DFT results

Q: What does PET-MAD, on structures that it relaxed and DFT didn't give for the (110) surface of SrCa2LaIr (P4/mmm) (remark: on (110), next to Ca, La and Sr)?
A: The activation energy for N2* dissociation (ML potential energies and geometries) is 1.23 eV, the N2 dissociation TS energy from a machine-learning potential on structures it optimized is -1.08 eV and the MLIP energy of adjacent coadsorbed N2 fragments (MLIP-relaxed structures) is -2.71 eV.